Computed values

HSE06 run on diamond-cubic Ge in Fd3̄m, interstitial C diffusion, path: the lowest for long-range travel, charge 0 finished: activation energy for migration = 0.60 eV
PBEsol run on diffusion of the Sc vacancy along the coincidence interface of Al3Sc(111) with Ru(0001), matched at 3:13 surface cells, rotated by 16.1°, Ru strained by 2.7% and 2.7% (remark: the same calculation in r2SCAN missed its lab check; an idealized interface) finished: migration energy along [101̄] = 1.89 eV, migration energy along [1̄21̄] = 1.89 eV, excess migration barrier over bulk for the easiest direction = -1.64 eV, migration barrier in the easiest direction minus the bulk's, plus the segregation energy = -2.30 eV
HSE06 on r2SCAN geometries run on TiTaN₂ in I4₁/amd, interstitial Ni diffusion, an ordered alloy (remark: not checked against measurements; a hybrid on so coarse a k-mesh is unreliable in a metal) finished: migration energy along [100] = 0.95 eV
PBEsol run on argutite (GeO₂), interstitial H diffusion, path: the lowest for long-range travel along one line, charge +1 (remark: not checked against measurements) finished: activation energy for migration = 0.58 eV, migration volume (positive if pressure raises the barrier) = -0.1 Å^3, ∂Em/∂ε_biax in the (001) plane, tensile strain positive = -8 meV/%, min. dE_m/dε over orientations (uniaxial stress ∥ [100], tensile ε > 0) = -14 meV/%, max. dE_m/dε over orientations (uniaxial stress ∥ [100], tensile ε > 0) = 10 meV/%